Simulation summary

Calculations on RbCaCeBr6 (#163) with r2SCAN+U yield a Ce local moment of 1.01 μ_B.

With r2SCAN, we obtain for Ca7CuPt2O12 (#5) a Cu local moment of 0.62 μ_B.